Q: What does RPBE//rev-vdW-DF2 give for the reaction RhCp(CO)2(g) + 11/8 O2(g) → Rh(s) + 3/4 CpH(g) + 5/4 CO2(g) + 2 CO(g) + 1/4 H2O(g) (remark: this method missed its lab check, putting depositions too far uphill)?
A: The electronic reaction energy is -4.25 eV, the reaction free energy with each gas at 1 bar (200 °C) is -5.54 eV, the reaction free energy with each gas at 1 bar (300 °C) is -5.79 eV and the reaction free energy with each gas at 1 bar (400 °C) is -6.04 eV.